DFT results

| Compound | System | Theory | Remark | on-site force constant of Au along the softest direction [eV/Å²] | Intermediate principal on-site spring constant k_mid of gold [eV/Å²] | on-site spring constant k_max of gold in the direction of greatest stiffness [eV/Å²] |
|---|---|---|---|---|---|---|
| 3C-carborundum | Auᵢ center, charge +1 | HSE06 hybrid DFT | from a small supercell, whose images affect the defect strongly | 4.9 | 18.9 | 26.8 |
| wurtzite aluminium nitride | Au_Al center, charge -2 | DFT (PBEsol) | from a small supercell, whose images affect the defect strongly; rough, as an atom is too loosely held to be harmonic | 3.7 | 3.7 | 8.2 |
| beta-trisilicon tetranitride | Au_Si center, charge -3, Au relaxed off the site | HSE06 hybrid DFT | - | 4.7 | 11.8 | 29.4 |